First-principles data

When intermetallic Sc3Cu2Zn9 (space group Immm, orthorhombic) is calculated with r²SCAN, the R(450 nm) is 46 %, the R(550 nm) is 55 %, the R(633 nm) is 68 % and the R(650 nm) is 69 %.

When CaFe2CmO6 (space group P-1, triclinic) is calculated with HSE06, the computed minimum direct band gap is 1.00 eV.

When Zr4PdPt (space group Cmmm) is calculated with r²SCAN, the Fermi-level density of states g(EF) in the presence of SOC is 0.49 per eV per atom.

We ran r²SCAN on LaCoCu (space group P21/c) and found that its ΔHf is 0.0 eV atom⁻¹.

We ran r²SCAN on LaC2IO6 (space group C2/c) and found that its Vzz(I) is 208 ×10²¹ V/m², its η of the EFG at I is 0.00, its I quadrupolar coupling constant CQ (absolute value) is 3455 MHz and its I NQR frequency ν_NQR (highest line) is 1037 MHz.

We ran r2SCAN+rVV10 on LaYSbAs (space group R3m) and found that its elastic stiffness C11 is 119 GPa, its elastic stiffness C12 is 35.4 GPa, its elastic stiffness C13 is 49.4 GPa, its elastic stiffness C33 is 110 GPa, its elastic stiffness C44 is 57.4 GPa and its elastic stiffness C14 is 18.9 GPa.

When sodium magnesium manganese bromide (NaMgMnBr5) (space group C2/c, monoclinic) is calculated with r2SCAN+U+rVV10, the manganese 3d occupation number per atom is 5.2, the normalized first moment of the occupied Mn 3d projected density of states about the VBM is -2.87 eV, the bromine 4p occupation number per atom is 5.7 and the normalized first moment of the occupied Br 4p projected density of states about the VBM is -1.62 eV.

When Pu2OSeBr2 (space group Pmc21, orthorhombic) is calculated with HSE06, the computed Eg is 1.9 eV.

We ran r²SCAN on CsHS2O6F2 (space group C2/c, monoclinic) and found that its computed Eg is 6.6 eV.

When intermetallic CaRh2Ga2 (space group P4/nmm, tetragonal) is calculated with r²SCAN, the Fermi-level DOS projected onto Ca 3d orbitals (per eV per Ca atom) is 0.16, the Fermi-level DOS projected onto Rh 4d orbitals (per eV per Rh atom) is 0.32, the Fermi-level DOS projected onto Ga 4s orbitals (per eV per Ga atom) is 0.051 and the Fermi-level DOS projected onto Ga 4p orbitals (per eV per Ga atom) is 0.30.

When barium tantalum selenide (BaTa3Se6) (space group P63/mcm, hexagonal) is calculated with r2SCAN+rVV10, the Re εr at 633 nm wavelength is 11 and the Im(ε) at 633 nm is 4.0.

We ran HSE06 on PbCd2MnCl8 (space group P2/m) and found that its max. abs. magnetic moment per Mn atom (within atomic spheres) is 4.50 μ_B.

We ran r²SCAN on intermetallic Hf2Co3Ir (space group R-3m, rhombohedral) and found that its ΔHf is -0.5 eV atom⁻¹.

We ran r²SCAN on yttrium bismuth mercury oxide (YBiHgO4) (space group C2/m, monoclinic) and found that its volume is 16 Å3/atom.

When ScNi2RuB (space group P4/mmm) is calculated with r²SCAN, the Vzz(B) is -0.17 ×10²¹ V/m², the η of the EFG at B is 0.00, the B quadrupolar coupling constant CQ (absolute value) is 0.165 MHz and the B NQR frequency ν_NQR (highest line) is 0.083 MHz.

We ran HSE06 on Sr2FePtO6 (space group P21/c) and found that its computed minimum direct band gap is 0.68 eV.

We ran r²SCAN on BaSrHfSnO6 (space group F-43m, cubic) and found that its electron DOS effective mass is 0.37 m_0, its effective DOS Nc (T = 300 K) is 5.6e+18 cm^-3, its energy separation to the next conduction band is 0.65 eV, its mh* is 2.0 m_0, its mdh* is 6.2 m_0 and its Nv at 300 K is 3.9e+20 cm^-3.

When intermetallic VMo (space group Cmmm, orthorhombic) is calculated with r²SCAN, the DOS at the Fermi level is 0.82 per eV per atom.

When Ag3OsBr6Cl2 (space group C2/m, monoclinic) is calculated with r2SCAN+rVV10, the mean net atomic charge of Ag from Bader analysis is 0.62 e, the mean net atomic charge of Os from Bader analysis is 1.17 e, the mean net atomic charge of Br from Bader analysis is -0.33 e and the mean net atomic charge of Cl from Bader analysis is -0.53 e.

We ran r2SCAN+rVV10 on ZrN2I4 (space group P-1) and found that its ΔE(VB1–VB2) is 0.33 eV.

We ran r2SCAN+rVV10 on AlAs3S5Cl4 (space group P21/m, monoclinic) and found that its ΔHf is -0.8 eV atom⁻¹.

When SrCo3Si7 (space group R-3c) is calculated with r²SCAN, the L* (CIELAB colour) is 76, the CIELAB a* is 0.00, the b* is 0.00 and the CIELAB chroma C* is 0.00.

When intermetallic Ca2La (space group C2/m, monoclinic) is calculated with r²SCAN, the dNN(La–La) is 3.65 angstrom and the dNN(Ca–Ca) is 3.80 angstrom.

We ran r²SCAN on Rb2TeO3 (space group C2/m) and found that its rubidium 4p occupation number per atom is 6.0, its normalized first moment of the occupied Rb 4p projected density of states about the VBM is -9.14 eV, its tellurium 5s occupation number per atom is 1.2, its normalized first moment of the occupied Te 5s projected density of states about the VBM is -7.82 eV, its tellurium 5p occupation number per atom is 2.1 and its normalized first moment of the occupied Te 5p projected density of states about the VBM is -3.39 eV.